DFT results

SrRuIrGa2 intermetallic [I-4m2], (100)-oriented surface, film 8.5 angstroms in thickness by DFT (PBEsol) → E_surf 1.53 J m⁻²
Ga8BiSe7 [Aem2], far pair by vdW-DF (remark: doubtful: it includes the strain energy of another functional's geometry) → defect–defect interaction energy (negative if attractive) -0.028 eV
MgInAl intermetallic [I4mm] by DFT-LDA → density of states N(E) averaged over approximately E_F ± 0.4 eV 0.438 states/eV per atom
Ba2Cu4Zn5 [C2/m], Pt substituting for Cu (next to 2 Cu and 4 Zn), 25% Pt by DFT (PBEsol) → density of states N(E) averaged over approximately E_F ± 0.4 eV 0.432 states/eV per atom
Rh3NiB2 [C2/m], (100) surface, 10.9 Å film by DFT (r2SCAN) → average nearest-neighbour interatomic distance 2.089 Å, slab thickness d between the centres of the outermost atoms 9.645 Å, minimum interatomic distance 2.042 Å
MnAl3 intermetallic [Fmmm] by hybrid DFT (HSE06) → total magnetic moment per atom 0.88 μB/atom
La2Ag3InAl4 intermetallic [P-4m2], neutral Ag-on-La antisite defect (Ag(La)), pure-element reservoirs, 30-atom supercell by TM (remark: doubtful: it includes the strain energy of another functional's geometry) → E_form 3.83 eV
calcium tin selenide Ca3SnSe4 [P4/mmm], (110)-oriented surface, film 8.8 angstroms in thickness by HSE03 → computed lowest direct bandgap 1.226 eV
RbMgAgTe2 [I-4m2] by DFT (r2SCAN) → average electron effective mass 0.19 m_e
Hf3Pb intermetallic [P6_3/mmc] by TM → average volume per atom 21.6 Å^3/atom
W7Mo5 intermetallic [C2/m] by PET-OMat-S (machine-learned potential) → bulk modulus B_0 275 GPa
Mn3Al4 intermetallic [I4/mmm], Re on the Mn site (Re(Mn)) (8-fold site), 1 of 15 replaced by PET-OMat-S (machine-learned potential) → ΔE_sub 0.28 eV
TaNb2CN2 [P3m1], neutral C vacancy defect (Vac(C)) (site 1 of 2), pure-element reservoirs, 48-atom supercell by PET-OMat-S (machine-learned potential) → E_form 1.06 eV
molybdenum vanadium carbide MoVC2 [P-3m1], (10-10)-oriented surface, film 5.0 angstroms in thickness by hybrid DFT (HSE06) → density of states N(E) averaged over approximately E_F ± 0.2 eV 0.335 states/eV per atom
SrAgZn2In intermetallic [Imm2], (100)-oriented surface, film 4.3 angstroms in thickness by optPBE-vdW → density of states N(E) averaged over approximately E_F ± 0.2 eV 0.682 states/eV per atom
MgLa2Zn3Al4 intermetallic [P-4m2], neutral native Zn interstitial (Zn(i)), pure-element reservoirs, 30-atom supercell by DFT (r2SCAN) → E_form 1.48 eV